Relaxed structures from a DFT study of MgCp2 adsorbed on hydroxylated β-Ga2O3(010), with 5.8 terminal OH and 5.8 bridging OH per nm²

They can include metastable forms and reference structures, such as a clean host or a free molecule. Learned potentials proposed many of the starting structures, and made any amorphous part.

A slab (C10Ga48H42MgO88), relaxed in r2SCAN+rVV10 with the first 64 atoms held:
189
Lattice="11.595 0 0 -2.9132 11.8541 0 0 0 33" pbc="T T F"
H 0.086 2.013 5
H 5.877 2.017 5.003
H 3.481 5.823 5.08
H 9.279 5.826 5.08
H 0.776 6.104 5.14
H 6.575 6.106 5.142
H 3.143 9.469 5.338
H 8.938 9.467 5.337
O 2.661 6.245 5.365
O 8.458 6.245 5.366
O -0.102 5.953 5.536
O 5.697 5.956 5.538
O 2.764 10.25 5.752
O 8.56 10.249 5.751
O -0.211 1.915 5.909
O 5.583 1.913 5.912
H -0.789 7.461 6.334
H 5.008 7.463 6.335
H 4.661 0.448 6.402
H 10.461 0.448 6.402
H -1.98 11.414 6.382
H 3.818 11.414 6.382
H 4.384 3.201 6.571
H 10.173 3.206 6.567
Ga 0.117 4.928 7.009
Ga 5.914 4.929 7.009
Ga 2.827 6.977 6.999
Ga 8.624 6.977 7
O 1.466 0.061 7.066
O 7.263 0.061 7.067
O -1.32 7.886 7.054
O 4.476 7.888 7.054
O 1.3 11.826 7.138
O 7.098 11.827 7.137
O 1.547 3.789 7.156
O 7.344 3.789 7.156
O 4.306 3.982 7.152
O 10.102 3.982 7.155
O 1.374 8.075 7.207
O 7.172 8.075 7.207
Ga 1.709 9.922 7.244
Ga 7.506 9.922 7.244
Ga 1.116 1.959 7.26
Ga 6.912 1.959 7.261
Ga 2.921 4.041 8.534
Ga 8.717 4.042 8.535
Ga 4.236 1.048 8.644
Ga 10.034 1.049 8.644
O 2.686 2.036 8.598
O 8.483 2.036 8.598
O 0.06 5.902 8.586
O 5.857 5.903 8.587
O 2.857 5.961 8.554
O 8.654 5.961 8.554
Ga -0.029 7.827 8.558
Ga 5.768 7.827 8.558
O 0.17 9.835 8.603
O 5.967 9.835 8.604
Ga -1.381 10.825 8.586
Ga 4.416 10.825 8.587
O 2.834 9.941 8.747
O 8.632 9.941 8.747
O 0.025 1.931 8.768
O 5.823 1.93 8.769
O -1.287 7.887 10.041
O 4.51 7.87 10.048
O 1.543 3.852 10.136
O 7.336 3.851 10.127
O 4.146 3.99 10.058
O 9.944 3.977 10.051
Ga -0.039 4.834 10.067
Ga 5.762 4.845 10.079
Ga 2.898 7 10.072
Ga 8.703 7.011 10.062
O 1.331 8.012 10.134
O 7.129 8.009 10.138
O 4.279 0.049 10.194
O 10.07 0.05 10.186
Ga 1.334 1.871 10.219
Ga 7.119 1.872 10.221
Ga 1.553 9.991 10.214
Ga 7.341 9.993 10.21
O -1.399 11.815 10.155
O 4.39 11.816 10.158
O 8.561 2.067 11.648
Ga 2.976 4.054 11.572
Ga 8.766 4.052 11.562
O 0.046 5.897 11.567
O 5.851 5.882 11.598
O 2.811 5.976 11.6
O 8.615 5.969 11.576
Ga -0.111 7.815 11.564
Ga 5.688 7.802 11.564
O 0.1 9.801 11.648
O 5.892 9.79 11.635
Ga 4.346 1.057 11.744
Ga 10.146 1.085 11.718
O 0.172 1.931 11.737
O 5.948 1.951 11.745
O 2.778 2.065 11.655
O 2.714 9.918 11.742
O 8.51 9.933 11.734
Ga -1.473 10.803 11.703
Ga 4.323 10.8 11.707
O 10.06 4.034 13.014
O -1.398 7.84 13.018
O 4.225 4.067 13.058
Ga 0.063 4.894 13.089
Ga 5.845 4.863 13.129
Ga 2.815 6.999 13.133
Ga 8.615 6.964 13.111
O 4.448 7.785 13.054
O 10.075 0.053 13.231
Ga 7.198 1.894 13.242
O 1.603 3.894 13.186
O 7.429 3.923 13.165
O 1.236 7.938 13.155
O 7.073 7.963 13.173
Ga 1.448 9.958 13.24
Ga 7.261 9.994 13.22
O 4.338 11.829 13.244
O 4.306 0.027 13.276
Ga 1.407 1.872 13.251
O -1.426 11.812 13.25
Ga 3.102 3.975 14.543
Ga 8.975 3.981 14.531
Ga -0.3 7.851 14.542
Ga 5.593 7.903 14.518
O 5.853 9.762 14.529
O 0.019 1.957 14.644
O 2.797 2.118 14.58
O 5.804 2.098 14.622
O 8.579 2.142 14.591
O 0.105 5.943 14.625
O 0.053 9.693 14.589
O 2.853 9.729 14.61
O 2.892 5.943 14.664
O 5.897 5.895 14.691
O 8.576 5.908 14.675
O 8.547 9.921 14.737
Ga 4.255 1.034 14.841
Ga 10.004 1.013 14.815
Ga -1.389 10.812 14.817
Ga 4.378 10.817 14.802
H 6.795 5.784 15.069
H -0.015 2.72 15.247
H -0.393 5.458 15.332
H 9.129 6.437 15.348
H 2.371 6.284 15.431
H 6.195 2.369 15.475
H 2.471 9.483 15.476
H 8.008 10.325 15.461
O 10.287 4.069 15.872
O -1.444 7.489 15.963
O 3.835 4.17 16.226
O 5.065 7.655 16.256
O 7.294 11.836 16.277
O 4.522 0.19 16.395
O -1.18 11.552 16.435
O 4.466 11.652 16.38
H -1.766 8.236 16.474
H 0.93 0.132 16.746
H 7.837 2.856 16.709
H 4.132 3.398 16.728
H 0.975 8.807 16.704
H 6.432 11.709 16.707
H 3.57 11.835 16.707
H 9.954 4.077 16.777
H 4.616 8.359 16.754
H 0.747 11.799 16.772
Mg 4.628 5.845 16.927
H 1.004 6.14 17.066
H 8.035 5.533 17.171
C 1.748 8.234 17.205
C 7.15 3.48 17.269
C 1.774 6.835 17.376
C 7.253 4.865 17.509
C 6.069 2.979 18.034
C 2.783 8.797 17.988
H 5.757 1.944 18.089
H 2.993 9.853 18.097
C 2.827 6.53 18.285
C 6.233 5.225 18.432
C 3.427 7.754 18.672
C 5.514 4.042 18.757
H 2.952 5.576 18.786
H 6.18 6.169 18.963
H 4.228 7.869 19.39
H 4.713 3.968 19.48

A slab (C10Ga48H42MgO88), relaxed in r2SCAN+rVV10 with the first 64 atoms held:
189
Lattice="11.595 0 0 -2.9132 11.8541 0 0 0 33" pbc="T T F"
H 0.086 2.013 5
H 5.877 2.017 5.003
H 3.481 5.823 5.08
H 9.279 5.826 5.08
H 0.776 6.104 5.14
H 6.575 6.106 5.142
H 3.143 9.469 5.338
H 8.938 9.467 5.337
O 2.661 6.245 5.365
O 8.458 6.245 5.366
O -0.102 5.953 5.536
O 5.697 5.956 5.538
O 2.764 10.25 5.752
O 8.56 10.249 5.751
O -0.211 1.915 5.909
O 5.583 1.913 5.912
H -0.789 7.461 6.334
H 5.008 7.463 6.335
H 4.661 0.448 6.402
H 10.461 0.448 6.402
H -1.98 11.414 6.382
H 3.818 11.414 6.382
H 4.384 3.201 6.571
H 10.173 3.206 6.567
Ga 0.117 4.928 7.009
Ga 5.914 4.929 7.009
Ga 2.827 6.977 6.999
Ga 8.624 6.977 7
O 1.466 0.061 7.066
O 7.263 0.061 7.067
O -1.32 7.886 7.054
O 4.476 7.888 7.054
O 1.3 11.826 7.138
O 7.098 11.827 7.137
O 1.547 3.789 7.156
O 7.344 3.789 7.156
O 4.306 3.982 7.152
O 10.102 3.982 7.155
O 1.374 8.075 7.207
O 7.172 8.075 7.207
Ga 1.709 9.922 7.244
Ga 7.506 9.922 7.244
Ga 1.116 1.959 7.26
Ga 6.912 1.959 7.261
Ga 2.921 4.041 8.534
Ga 8.717 4.042 8.535
Ga 4.236 1.048 8.644
Ga 10.034 1.049 8.644
O 2.686 2.036 8.598
O 8.483 2.036 8.598
O 0.06 5.902 8.586
O 5.857 5.903 8.587
O 2.857 5.961 8.554
O 8.654 5.961 8.554
Ga -0.029 7.827 8.558
Ga 5.768 7.827 8.558
O 0.17 9.835 8.603
O 5.967 9.835 8.604
Ga -1.381 10.825 8.586
Ga 4.416 10.825 8.587
O 2.834 9.941 8.747
O 8.632 9.941 8.747
O 0.025 1.931 8.768
O 5.823 1.93 8.769
O 9.945 3.978 10.05
O -1.289 7.888 10.039
O 4.51 7.873 10.048
O 1.544 3.85 10.137
O 7.337 3.849 10.127
O 4.146 3.986 10.06
Ga -0.036 4.834 10.067
Ga 5.761 4.842 10.075
Ga 2.9 7 10.072
Ga 8.702 7.01 10.062
O 1.332 8.013 10.135
O 7.131 8.011 10.14
O 4.279 0.049 10.193
O 10.07 0.05 10.187
Ga 1.333 1.872 10.22
Ga 7.121 1.87 10.218
Ga 1.55 9.991 10.213
Ga 7.345 9.994 10.213
O -1.4 11.817 10.155
O 4.389 11.815 10.156
O 8.566 2.062 11.649
Ga 2.982 4.05 11.58
Ga 8.769 4.051 11.56
O 0.047 5.902 11.564
O 5.849 5.884 11.588
O 2.818 5.973 11.599
O 8.615 5.969 11.579
Ga -0.116 7.82 11.563
Ga 5.689 7.805 11.567
O 0.094 9.807 11.647
O 5.893 9.793 11.639
Ga 4.347 1.054 11.744
Ga 10.151 1.076 11.724
O 0.175 1.925 11.742
O 5.949 1.947 11.745
O 2.781 2.062 11.657
O 2.708 9.924 11.743
O 8.506 9.944 11.743
Ga -1.477 10.813 11.709
Ga 4.321 10.796 11.703
O 10.076 4.024 13.002
O -1.403 7.846 13.016
O 4.44 7.802 13.045
O 4.247 4.04 13.066
Ga 0.075 4.898 13.084
Ga 5.856 4.861 13.113
Ga 2.809 7.011 13.123
Ga 8.61 6.975 13.109
O 1.229 7.947 13.149
O 10.071 0.054 13.246
Ga 7.208 1.892 13.228
O 1.613 3.897 13.178
O 7.438 3.914 13.154
O 7.068 7.972 13.175
Ga 1.438 9.959 13.241
Ga 7.247 9.989 13.232
O 4.352 11.822 13.237
O 4.297 0.027 13.281
Ga 1.419 1.884 13.257
O -1.424 11.821 13.26
Ga 9.001 3.98 14.518
Ga -0.302 7.851 14.541
Ga 5.559 7.882 14.533
O 2.812 2.148 14.59
O 8.574 2.153 14.613
Ga 3.119 4.012 14.558
O 0.092 5.948 14.614
O 2.874 5.94 14.628
O 5.939 5.907 14.648
O 0.044 9.696 14.591
O 2.842 9.733 14.617
O 5.841 9.746 14.564
O 0.025 1.963 14.653
O 5.869 2.034 14.682
O 8.583 5.902 14.669
O 8.539 9.922 14.743
Ga 4.256 1.045 14.838
Ga 10.006 1.026 14.824
Ga -1.397 10.814 14.821
Ga 4.371 10.812 14.798
H 6.857 5.829 14.987
H 0.005 2.716 15.268
H -0.395 5.457 15.326
H 9.134 6.433 15.345
H 6.408 1.805 15.461
H 2.505 6.313 15.469
H 2.481 9.425 15.473
H 7.999 10.312 15.471
O 10.291 4.077 15.876
O -1.454 7.49 15.956
O 4.968 7.565 16.234
O 3.836 4.213 16.257
O 4.36 11.8 16.301
O 7.273 11.845 16.287
O 4.475 0.266 16.437
H 7.391 3.754 16.423
O -1.2 11.553 16.442
H -1.76 8.232 16.486
H 4.023 3.388 16.718
H 4.481 8.235 16.749
H 0.958 8.767 16.673
H 6.415 11.741 16.728
H 3.47 11.778 16.695
H 3.606 0.003 16.784
H 0.906 0.127 16.751
H 9.935 4.151 16.769
H 1.059 6.096 17.017
Mg 4.861 5.755 17.105
H 7.936 6.324 17.189
C 1.744 8.209 17.171
C 6.986 4.294 17.272
C 1.801 6.811 17.348
C 7.252 5.63 17.658
C 2.755 8.798 17.97
H 2.928 9.858 18.093
H 5.698 2.723 18.184
C 6.074 3.738 18.195
C 2.842 6.534 18.274
C 3.409 7.768 18.668
H 2.993 5.58 18.767
C 6.496 5.899 18.823
C 5.765 4.731 19.149
H 6.511 6.821 19.384
H 4.198 7.902 19.395
H 5.117 4.61 20.005

A slab (C10Ga48H42MgO88), relaxed in r2SCAN+rVV10 with the first 64 atoms held:
189
Lattice="11.595 0 0 -2.9132 11.8541 0 0 0 33" pbc="T T F"
H 0.086 2.013 5
H 5.877 2.017 5.003
H 3.481 5.823 5.08
H 9.279 5.826 5.08
H 0.776 6.104 5.14
H 6.575 6.106 5.142
H 3.143 9.469 5.338
H 8.938 9.467 5.337
O 2.661 6.245 5.365
O 8.458 6.245 5.366
O -0.102 5.953 5.536
O 5.697 5.956 5.538
O 2.764 10.25 5.752
O 8.56 10.249 5.751
O -0.211 1.915 5.909
O 5.583 1.913 5.912
H -0.789 7.461 6.334
H 5.008 7.463 6.335
H 4.661 0.448 6.402
H 10.461 0.448 6.402
H -1.98 11.414 6.382
H 3.818 11.414 6.382
H 4.384 3.201 6.571
H 10.173 3.206 6.567
Ga 0.117 4.928 7.009
Ga 5.914 4.929 7.009
Ga 2.827 6.977 6.999
Ga 8.624 6.977 7
O 1.466 0.061 7.066
O 7.263 0.061 7.067
O -1.32 7.886 7.054
O 4.476 7.888 7.054
O 1.3 11.826 7.138
O 7.098 11.827 7.137
O 1.547 3.789 7.156
O 7.344 3.789 7.156
O 4.306 3.982 7.152
O 10.102 3.982 7.155
O 1.374 8.075 7.207
O 7.172 8.075 7.207
Ga 1.709 9.922 7.244
Ga 7.506 9.922 7.244
Ga 1.116 1.959 7.26
Ga 6.912 1.959 7.261
Ga 2.921 4.041 8.534
Ga 8.717 4.042 8.535
Ga 4.236 1.048 8.644
Ga 10.034 1.049 8.644
O 2.686 2.036 8.598
O 8.483 2.036 8.598
O 0.06 5.902 8.586
O 5.857 5.903 8.587
O 2.857 5.961 8.554
O 8.654 5.961 8.554
Ga -0.029 7.827 8.558
Ga 5.768 7.827 8.558
O 0.17 9.835 8.603
O 5.967 9.835 8.604
Ga -1.381 10.825 8.586
Ga 4.416 10.825 8.587
O 2.834 9.941 8.747
O 8.632 9.941 8.747
O 0.025 1.931 8.768
O 5.823 1.93 8.769
O -1.288 7.88 10.041
O 1.545 3.85 10.131
O 7.33 3.863 10.141
O 4.138 3.991 10.084
O 9.941 3.989 10.056
Ga -0.028 4.832 10.07
Ga 5.745 4.858 10.099
Ga 2.907 6.996 10.069
Ga 8.698 7.01 10.058
O 4.516 7.872 10.051
O 1.333 8.001 10.13
O 7.127 8.009 10.136
O -1.395 11.819 10.146
O 4.387 11.83 10.149
O 4.288 0.043 10.185
O 10.061 0.054 10.188
Ga 1.335 1.883 10.214
Ga 7.115 1.886 10.221
Ga 1.551 9.985 10.204
Ga 7.341 9.995 10.204
O 2.781 2.046 11.635
Ga 2.985 4.045 11.647
Ga 8.764 4.071 11.562
O 0.041 5.883 11.584
O 5.822 5.883 11.633
O 2.823 5.971 11.591
O 8.593 5.981 11.584
Ga -0.106 7.795 11.554
Ga 5.693 7.811 11.575
O 0.104 9.783 11.632
O 5.895 9.812 11.63
Ga 4.354 1.062 11.725
Ga 10.142 1.085 11.719
O 0.166 1.927 11.734
O 8.561 2.089 11.662
O 2.724 9.904 11.722
O 8.513 9.938 11.722
Ga -1.465 10.794 11.682
Ga 4.319 10.805 11.686
O 5.953 1.96 11.758
O 10.034 4.053 13.029
O -1.393 7.846 13.012
O 4.414 7.878 13.039
O 1.608 3.857 13.148
Ga 0.079 4.841 13.094
Ga 2.837 6.986 13.111
Ga 8.593 7.023 13.09
O 7.049 8.012 13.14
O 4.317 0.004 13.225
O 10.088 0.067 13.247
Ga 1.453 1.867 13.211
Ga 7.216 1.903 13.238
O 7.375 3.93 13.244
O 4.184 4.028 13.157
Ga 5.769 4.873 13.182
O 1.256 7.938 13.16
Ga 1.452 9.947 13.203
Ga 7.253 10.006 13.202
O -1.413 11.794 13.226
O 4.381 11.831 13.219
Ga 8.95 4.002 14.536
Ga -0.28 7.861 14.514
Ga 5.5 7.962 14.548
O 0.086 1.978 14.646
O 2.839 2.031 14.555
O 8.606 2.147 14.603
O 0.156 5.936 14.619
O 0.058 9.702 14.578
O 5.864 9.787 14.588
O 2.933 5.966 14.659
O 8.547 5.981 14.665
O 5.94 6.054 14.662
O 2.761 9.868 14.692
O 8.552 9.879 14.702
Ga 4.27 0.959 14.816
Ga 10.058 1.058 14.82
O 5.931 1.884 14.78
Ga 3.058 3.905 14.834
Ga -1.399 10.8 14.786
Ga 4.371 10.822 14.773
H 6.89 6.016 14.936
H 2.089 6.103 15.116
H -0.384 5.494 15.325
H 9.111 6.455 15.347
H 2.214 10.197 15.441
H 8.013 10.232 15.442
H 6.498 1.45 15.465
H 0.549 2.051 15.492
H 5.315 3.403 15.67
O 4.631 4.042 15.908
O 10.12 4.193 15.952
O -1.294 7.482 16.008
H 0.812 4.013 16.131
O 4.486 7.772 16.106
O 7.291 0.002 16.27
O 10.255 0.027 16.292
O 1.517 11.762 16.284
O -1.315 11.582 16.406
C 1.808 4.078 16.568
Mg 4.688 5.847 16.631
H -1.532 8.208 16.591
H 7.979 7.967 16.655
H 0.646 11.646 16.698
H 6.485 11.774 16.732
H 9.762 4.48 16.797
H 4.933 8.243 16.837
H -2.2 11.73 16.77
H 3.572 11.697 16.785
H 7.577 5.329 17.079
H 1.783 6.3 17.088
H 2.167 1.941 17.202
C 2.136 5.299 17.315
C 2.253 2.994 17.438
C 7.281 7.526 17.354
C 7.038 6.151 17.536
C 6.446 8.238 18.244
H 6.419 9.314 18.361
C 2.881 3.517 18.534
C 2.801 4.947 18.468
C 6.031 6.009 18.533
H 5.734 5.077 18.998
C 5.675 7.311 18.963
H 3.15 5.633 19.228
H 3.373 2.955 19.316
H 4.956 7.547 19.735
